{"formula": "ScAu2Zn", "sg": "Fm-3m", "case": "(331) surface", "xc": "r2SCAN", "surface energy [J/m²]": 1.19}
{"formula": "Cu5Si2S", "sg": "C2/m", "xc": "r2SCAN", "magnetic moment [μB per atom]": 0.00}
{"formula": "Ru2O5", "sg": "C2/c", "case": "double counting: following, bands: pbesol, kelvin: 600", "xc": "PBEsol+DMFT at 600 K", "magnetic ions' share of the states at the poorer edge of the gap by DMFT, taken as 0 if there is no gap or a wide band sets it [%]": 0.00}
{"formula": "Cu5Fe3", "sg": "P4/mmm", "xc": "r2SCAN", "volume [Å³ per atom]": 11.7}
{"formula": "ScCoNi3As4", "sg": "P3m1", "xc": "r2SCAN+rVV10", "density [g/cm³]": 7.12, "energy above competing phases [meV/atom]": 78, "cohesive energy [eV/atom]": 4.53, "states at Fermi level [per eV per atom]": 0.56}
{"formula": "Bi7Rh7V6", "sg": "P1", "xc": "r2SCAN+rVV10", "formation energy [eV per atom]": -0.12}
{"formula": "Pd3Ni2", "sg": "I4/mmm", "xc": "PBEsol+DMFT at 600 K with a fixed double counting, paramagnetic", "paramagnet's gap by DMFT [eV]": 0.0, "mass enhancement by DMFT": 1.92, "electronic heat capacity coefficient γ by DMFT, per formula unit [mJ/(mol K²)]": 62.4, "largest instantaneous local moment along one axis by DMFT [μB]": 1.08, "paramagnet's largest lasting local moment along one axis by DMFT [μB]": 0.51}
{"formula": "CrS2", "sg": "I-42d", "xc": "r2SCAN+rVV10", "shear modulus [GPa]": 12, "Young's modulus [GPa]": 31}
{"formula": "RuAuLaO4", "sg": "Pmc21", "xc": "r2SCAN", "largest atomic moment [μB]": 1.38, "lead of parallel spins over the best other order [meV per magnetic atom]": -97}
{"formula": "FeCsO2(101)", "sg": "Pnma", "xc": "r2SCAN+U", "remark": "may be polar", "surface energy [J/m²]": 0.76}
{"formula": "Sc2Ge2Te5", "sg": "Pm", "xc": "r2SCAN+rVV10", "computed least direct gap [eV]": 0.53}
{"formula": "InCoF7", "sg": "Imm2", "xc": "r2SCAN+U+rVV10", "volume [Å³ per atom]": 16.5}
{"formula": "MgZrAs2Se6", "sg": "Pc", "xc": "r2SCAN+rVV10", "volume [Å³ per atom]": 24.1}
{"formula": "Ti2Hf2ScAuSrBa5O18", "sg": "P3m1", "xc": "r2SCAN", "magnetic moment [μB per atom]": 0.00}
{"formula": "Zr3MgO4N2", "sg": "P1", "xc": "r2SCAN", "density [g/cm³]": 5.23, "energy above competing phases [meV/atom]": 105, "cohesive energy [eV/atom]": 6.79}
{"formula": "Pd2BaSi2", "sg": "C2/c", "case": "treated as non-magnetic", "xc": "r2SCAN", "volume [Å³ per atom]": 21.6}
{"formula": "LiF", "sg": "Fm-3m", "xc": "r2SCAN+rVV10", "bulk modulus [GPa]": 80, "lab value": "bulk modulus 67 GPa (cubic, polycrystal, 293 K)"}
{"formula": "Si2CO2", "sg": "P21", "xc": "r2SCAN+rVV10", "formation energy [eV per atom]": -1.64}
{"formula": "ordered Nb3Mn3ZnGe0.5Si1.5", "sg": "P-6", "case": "double counting: fixed, bands: r2scan, kelvin: 600", "xc": "r2SCAN+DMFT at 600 K with a fixed double counting", "magnetic ions' share of the states at the poorer edge of the gap by DMFT, taken as 0 if there is no gap or a wide band sets it [%]": 0.00}
{"formula": "Ti2MoFe6", "sg": "R-3m", "xc": "r2SCAN", "bulk modulus [GPa]": 158}
{"formula": "SrLa2ZnO5", "sg": "Ccce", "xc": "r2SCAN", "density [g/cm³]": 6.24, "energy above competing phases [meV/atom]": 34, "cohesive energy [eV/atom]": 5.86}
{"formula": "SrCaAgF5", "sg": "P4/nmm", "xc": "r2SCAN", "formation energy [eV per atom]": -3.45}
{"formula": "Bi2FeTe5", "sg": "P21/c", "xc": "r2SCAN+rVV10", "formation energy [eV per atom]": -0.16}
{"formula": "Ba2NiPdO5", "sg": "P21/c", "xc": "r2SCAN+U", "largest atomic moment [μB]": 0.84, "magnetisation [T]": 0.00, "lead of parallel spins over the best other order [meV per magnetic atom]": -28}
{"formula": "Li2SrCr2Se5", "sg": "C2/m", "xc": "r2SCAN", "remark": "the magnetic order is undecided", "magnetic moment [μB per atom]": 0.60}
{"formula": "Sr2ZnTl2Sn", "sg": "Cm", "xc": "r2SCAN", "density [g/cm³]": 7.34, "energy above competing phases [meV/atom]": 76, "cohesive energy [eV/atom]": 2.53, "states at Fermi level [per eV per atom]": 0.28}
{"formula": "MoGaSbSe5", "sg": "P1", "xc": "r2SCAN+rVV10", "volume [Å³ per atom]": 25.2}
{"formula": "FeCuLu2O5", "sg": "R3m", "xc": "r2SCAN+U", "shear modulus [GPa]": 46, "Young's modulus [GPa]": 126}
{"formula": "elpasolite-type AlNaRb2F6", "xc": "r2SCAN", "magnetic moment [μB per atom]": 0.00}
{"formula": "NaCl-type scandium monoarsenide", "case": "treated as non-magnetic", "xc": "r2SCAN", "density [g/cm³]": 4.85, "cohesive energy [eV/atom]": 5.03, "states at Fermi level [per eV per atom]": 0.107, "lab value": "ScAs (Fm-3m): cohesive energy 227 kcal/mol (six-coordinate structure)"}
{"formula": "Ta2Fe4AlSi", "sg": "P4/mmm", "case": "(100) surface", "xc": "r2SCAN", "surface energy [J/m²]": 2.39}
{"formula": "Mn3V2C3", "sg": "C2/m", "xc": "r2SCAN", "bulk modulus [GPa]": 165}